compound  symmetry  case  theory  remark  result
PdTeSe  P3m1  (11-20) surface, 3.9 Å film  PBEsol  doubtful  density of states N(E) averaged over approximately EF ± 0.2 eV 0.340 states/eV per atom
tetragonal BiCe2O2(1 0 1) surface  I4/mmm  7.6 Å slab  PBEsol  doubtful  density of states N(E) averaged over approximately EF ± 0.2 eV 2.105 states/eV per atom; spin polarization near EF 91.51 %
monoclinic Sn2Si2Ge3C(0 1 0) surface  Cm  7.8 Å slab  PBE  -  density of states N(E) averaged over approximately EF ± 0.2 eV 0.339 states/eV per atom
L11 CuNi(11-20) surface  R-3m  7.4 Å slab  PBE  -  density of states N(E) averaged over approximately EF ± 0.2 eV 1.203 states/eV per atom
monoclinic nickel trialuminide(0 1 0) surface  C2/m  5.6 Å slab  r2SCAN  doubtful: the average over energy may be far from the value at the Fermi level itself, and can even change the other way  density of states N(E) averaged over approximately EF ± 0.2 eV 0.526 states/eV per atom
orthorhombic WHfO4(0 1 0) surface  Cmmm  7.0 Å slab  LDA  -  density of states N(E) averaged over approximately EF ± 0.2 eV 0.712 states/eV per atom
tetragonal NiPd2RuGe2(1 0 0) surface  P4/nmm  3.6 Å slab  LDA  -  density of states N(E) averaged over approximately EF ± 0.2 eV 0.981 states/eV per atom
Au3Ag2  -  (001) film, about 7 Å thick ({110} on the underlying cubic axes)  PBE  -  density of states N(E) averaged over approximately EF ± 0.2 eV 0.271 states/eV per atom
body-centered cubic radium(1 1 0) surface  -  17.9 Å slab  LDA  -  density of states N(E) averaged over approximately EF ± 0.2 eV 1.058 states/eV per atom
rhombohedral Zr4CN3  R-3m  -  PBE  -  density of states N(E) averaged over approximately EF ± 0.2 eV 0.316 states/eV per atom
tetragonal NiW(1 1 0) surface  P4/mmm  5.6 Å slab  PBE  -  density of states N(E) averaged over approximately EF ± 0.2 eV 1.047 states/eV per atom
LaIrSi3  I4mm  (100) surface, 8.5 Å film  PBE  -  density of states N(E) averaged over approximately EF ± 0.2 eV 0.468 states/eV per atom
eta-Sn4Au  Ccce  -  PBE  -  density of states N(E) averaged over approximately EF ± 0.2 eV 0.472 states/eV per atom
orthorhombic Al4TaTi(0 1 0) surface  Amm2  5.8 Å slab  LDA  -  density of states N(E) averaged over approximately EF ± 0.2 eV 0.613 states/eV per atom
trigonal CrMo3N4(10-10) surface  P-3m1  12.2 Å slab  r2SCAN  doubtful  density of states N(E) averaged over approximately EF ± 0.2 eV 0.552 states/eV per atom
cubic Cd3Nb(1 1 1) surface  Pm-3m  12.2 Å slab  PBEsol  -  density of states N(E) averaged over approximately EF ± 0.2 eV 1.050 states/eV per atom
hexagonal IrMn3(10-10) surface  P6_3/mmc  8.9 Å slab  PBEsol  doubtful  density of states N(E) averaged over approximately EF ± 0.2 eV 0.927 states/eV per atom
In3Te4  R-3m  -  LDA  -  density of states N(E) averaged over approximately EF ± 0.2 eV 0.224 states/eV per atom
orthorhombic Fe2SiP(0 1 0) surface  Pmc2_1  5.9 Å slab  PBE  doubtful  density of states N(E) averaged over approximately EF ± 0.2 eV 1.388 states/eV per atom
rock-salt titanium carbide(0 0 1) surface  -  10.7 Å slab  PBE  -  density of states N(E) averaged over approximately EF ± 0.2 eV 0.162 states/eV per atom
trigonal FeCuOSe  P3m1  -  PBE  not the ground state  density of states N(E) averaged over approximately EF ± 0.2 eV 0.651 states/eV per atom; mean Fermi velocity ⟨vF⟩ 2.185 10⁵ m/s; spin polarization near EF -51.88 %; highest spin moment of any atom 3.279 μ_B
α-tin(1 1 1) surface  Fd-3m  hydrogen-terminated film, 15.1 Å thick  PBEsol+D3  doubtful  density of states N(E) averaged over approximately EF ± 0.2 eV 0.022 states/eV per atom
tetragonal NbTi3(1 0 0) surface  I4/mmm  8.0 Å slab  PBE  -  density of states N(E) averaged over approximately EF ± 0.2 eV 1.954 states/eV per atom
monoclinic Nb2PdS3Se3  Cm  2D form, N = 2 layers  r²SCAN+D3(BJ)  -  density of states N(E) averaged over approximately EF ± 0.2 eV 0.153 states/eV per atom
ruthenium  -  (0001)-oriented film, approx. thickness 13 Å, Fe instead of the outermost Ru  LDA  -  density of states N(E) averaged over approximately EF ± 0.2 eV 1.383 states/eV per atom; spin polarization near EF -32.71 %; highest spin moment of any atom 2.473 μ_B
B2 NiAl  Pm-3m  (110) surface, 6.1 Å film  PBEsol  -  density of states N(E) averaged over approximately EF ± 0.2 eV 0.552 states/eV per atom
AuTi  -  (110)-oriented film, around 7 Å in thickness  LDA  -  density of states N(E) averaged over approximately EF ± 0.2 eV 1.339 states/eV per atom; spin polarization near EF 6.94 %; highest spin moment of any atom 0.659 μ_B
tetragonal sodium iron arsenide(1 0 0) surface  P4/nmm  9.7 Å slab  PBEsol  doubtful  density of states N(E) averaged over approximately EF ± 0.2 eV 0.914 states/eV per atom
orthorhombic tungsten monoboride(0 0 1) surface  -  10.9 Å slab  PBE  -  density of states N(E) averaged over approximately EF ± 0.2 eV 0.581 states/eV per atom
orthorhombic ordered Ga0.5Al0.5  Aem2  -  PBE  -  density of states N(E) averaged over approximately EF ± 0.2 eV 0.169 states/eV per atom
niobium  -  -  optB88-vdW  -  density of states N(E) averaged over approximately EF ± 0.2 eV 1.474 states/eV per atom; mean Fermi velocity ⟨vF⟩ 5.761 10⁵ m/s
CrSi  P213  (001) surface, 4.5 Å film  PBE  doubtful  density of states N(E) averaged over approximately EF ± 0.2 eV 0.590 states/eV per atom